DFT (r2SCAN) gives the (110) facet of Ca2Cr3O8 (C2/m) (5.1 Å film) a net moment of 0.46 μB per atom.

r²SCAN+D3(BJ) gives I substituting for S in Cs4SSe (R-3m) (1 in 4) (remark: doubtful: the moment doesn't fit the electron count, so bands are partly filled on this k-mesh) a net spin moment of the cell of 0.750 μB and a largest spin moment on one atom of 0.013 μB.

DFT (r2SCAN) predicts that a selenium-for-sulfur substitution (Se_S) in Ag3GeS4 (I-42m) (1 in 16) has a density of states within about 0.4 eV of the Fermi level of 0.530 states/eV per atom.

r²SCAN+D3(BJ) predicts that a scandium-for-antimony substitution (Sc_Sb) (site 1 of 3) in δ-Sb2Te (1 in 24) has a lattice constant a of 4.312 Å, a lattice constant c of 17.49 Å, a mean distance from the doped site to its 3 nearest neighbours of 3.006 Å and a change in volume per atom of -1.312 %.

DFT (r2SCAN) predicts that Ag substituting for In (site 1 of 2) in bixbyite In2O3 (Ia-3) (1 in 16) has a lattice constant a of 10.16 Å, a mean distance from the doped site to its 6 nearest neighbours of 2.200 Å and a change in volume per atom of -0.033 %.

DFT (PBEsol) predicts that AuIn4Sb (R-3m) (remark: without LO-TO splitting) has a top optical phonon of 129 cm⁻¹.

DFT (r2SCAN) predicts that neutral indium on the aluminum site (In_Al) in InGa2Al2N5 (Imm2) (30-atom cell, from the pure elements) has a defect formation energy of 3.55 eV.

MACE-MPA-0 (machine-learned potential) predicts that BaVNiP2 (I-4m2) has a shear modulus (Hill average) of 42.54 GPa, a Young's modulus (Hill average) of 107.5 GPa, an elastic constant C11 of 134.9 GPa, an elastic constant C12 of 40.09 GPa, an elastic constant C13 of 55.64 GPa and an elastic constant C33 of 111.3 GPa.

vdW-DF-cx predicts that Ta2NbWC3 (R3m) (remark: doubtful: it includes the strain energy of another functional's geometry) has an energy of formation of -0.52 eV per atom.

r²SCAN+rVV10 predicts that a neutral selenium monovacancy (V_Se) (site 5 of 5) in NbW3S3Se5 (Cm) (24-atom cell) has a density of states within about 0.4 eV of the Fermi level of 0.173 states/eV per atom.

PET-OMat-S (machine-learned potential) predicts that NbPd2Al3 (P4/mmm) has a shear modulus (Hill average) of 58.98 GPa, a Young's modulus (Hill average) of 155.9 GPa, an elastic constant C11 of 235.6 GPa, an elastic constant C12 of 85.32 GPa, an elastic constant C13 of 127.0 GPa and an elastic constant C33 of 167.0 GPa.

DFT (r2SCAN) gives Re substituting for Ge in Fe3Ge (Pm-3m) (1 in 8) (remark: doubtful) a substitution energy of 2.21 eV.

r²SCAN+rVV10 gives In substituting for Si in Cu2FeSiS4 (Pmn21) (1 in 4) (remark: doubtful: the moment doesn't fit the electron count, so bands are partly filled on this k-mesh) a net spin moment of the cell of 16.85 μB and a largest spin moment on one atom of 3.381 μB.

DFT (r2SCAN) predicts that MnFe2Ni3 (C2/m) has a density of states within about 0.2 eV of the Fermi level of 0.895 states/eV per atom, a spin polarisation near the Fermi level of -67.72 % and a largest spin moment on one atom of 3.619 μB.

PBEsol+SOC predicts that the (010) facet of La2CoPtO6 (P2_1/c) (5.8 Å film) has a largest spin moment on one atom of 1.872 μB and a largest orbital moment on one atom, in size of 0.109 μB.

hybrid DFT (HSE06) gives the (11-20) surface of FeCo7 (P-6m2) (3.7 Å film) a net moment of 2.18 μB per atom.

hybrid DFT (HSE06) gives Ti5Ta3C4 (R3m) a density of states within about 0.4 eV of the Fermi level of 0.443 states/eV per atom.

BEEF-vdW gives In substituting for Mg in MgV2O4 (I41/amd) (1 in 4) (remark: not the ground state) a density of states within about 0.4 eV of the Fermi level of 0.556 states/eV per atom, a spin polarisation near the Fermi level of 93.01 %, a net spin moment of the cell of 17 μB and a largest spin moment on one atom of 1.980 μB.

optB88-vdW predicts that CaNi4Ga6 (P-6m2) has a density of states within about 0.4 eV of the Fermi level of 0.401 states/eV per atom.

DFT (PBEsol) predicts that BaHfS3 (R-3c) has a mean electron mass of 0.30 electron masses.

r²SCAN+SOC predicts that the (11-20) facet of NiAuIn2 (P-3m1) (6.2 Å film) (remark: doubtful: it includes the strain energy of another functional's geometry) has a surface energy of 0.96 J/m².

HSE12 gives the (001) surface of NbPtSi (Pnma) (11.0 Å film) a density of states within about 0.2 eV of the Fermi level of 0.459 states/eV per atom.

DFT (PBEsol) gives a platinum-for-nickel substitution (Pt_Ni) (next to 12 Ni) in CoNi7 (Fm-3m) (1 in 28) a density of states within about 0.4 eV of the Fermi level of 1.384 states/eV per atom, a spin polarisation near the Fermi level of -71.71 %, a net spin moment of the cell of 25.09 μB and a largest spin moment on one atom of 1.840 μB.

DFT (r2SCAN) gives TaRhNi2 (P4/mmm) an elastic constant C33 of 363.9 GPa, an elastic constant C44 of 153.8 GPa, a Poisson's ratio (Hill average) of 0.290, a longitudinal speed of sound in a polycrystal of 5.702 km/s, a transverse speed of sound in a polycrystal of 3.098 km/s and an elastic Debye temperature of 439.1 K.